compound & symmetry & system & theory & remark & result \\
\hline
bare (0001)-oriented ruthenium surface & - & surface Ru atom (bonded to 9 Ru, and to Si of the adsorbate; level with the adsorbate-free surface's top heavy atom; one of 2 alike) beside reacted SiH2 (split into SiH (on Ru) and H (on Ru)), coverage = 0.99/nm2 & r2SCAN on r2SCAN+rVV10 geometries & other products may be lower & ground-state Bader charge of Ru -0.26 e; Bader atomic charge q(Ru) in the core-hole final state, hole charge counted -0.52 e \\
ligand redistribution Ga(C2H5)3(g) + Si2H6(g) → GaH(C2H5)2(g) + CH3CH2SiH2SiH3(g) & - & - & ωB97X-D3(BJ) & - & activation entropy at 298 K and 1 bar relative to the separated reactants on the singlet surface -191.4 J/(mol K); ZPE(TS) − ΣZPE(isolated reactants) for the singlet path 12.0 kJ mol⁻¹ \\
VSi2 & P6_222 & Pt_{Si} & RPBE + defect scattering theory & not checked against measurements; only the initial slope, as a whole at.% may add far less & Tr(Δρ_0)/(3c) (c → 0) 65.2 μΩ cm per at.% \\
Mo((CH3)3CNH)(NH2)* → Mo(NH2)* + (CH3)3CNH* on the Mo/N-terminated β-Mo2N(001) surface & - & - & harmonic transition-state theory on r2SCAN+rVV10//rev-vdW-DF2 & the same calculation in rev-vdW-DF2 missed its lab check on barriers & log10 of the reverse rate coefficient in s⁻¹ per surface site at 300 °C, for unit coverages of the reacting species 11.2 \\
fragmentation of adsorbed Ti(CH2)(CH3) into Ti(CH3) and CH2 adspecies on Al-terminated Al3Ti(110) & - & - & optB88-vdW//rev-vdW-DF2 & the same calculation in rev-vdW-DF2 missed its lab check; the saddle has no imaginary mode on a rigid slab & barrier height from the adsorbed reactant to the transition state 0.91 eV \\
B2H6 on an a-InGaZnO4 surface with an OH density of 6.9 nm⁻² & - & molecular adsorbate, areal density 0.86 nm⁻² & r2SCAN+rVV10 & not checked against measurements; one small patch, and a learned potential made the glass; the surface is metastable, as it has a lower form; at best metastable, as a reacted form is lower in r2SCAN+rVV10 & adsorption energy, negative when adsorption is favourable -0.44 eV \\
F at the Σ11 (113)[1-10] symmetric tilt grain boundary in fcc Ir & - & substituting for Ir, 1.17 solute atoms per nm² & PBEsol+SOC + Landauer transport & the same calculation in r2SCAN missed its lab check on pure metals' clean boundaries; may not be converged & increase in resistance-area product over the clean boundary 0.073 fΩ m²; areal resistance 0.405 fΩ m²; mean electron reflectivity 44.0 %; Landauer G/A 1.087 ×10¹⁵ S/m² \\
gaseous ZrCl3(OCH2CF3) & - & name: trichloro(2,2,2-trifluoroethoxo)zirconium & ωB97M-V without VV10//ωB97X-D3(BJ) & - & permanent dipole moment (PDM) 2.60 D \\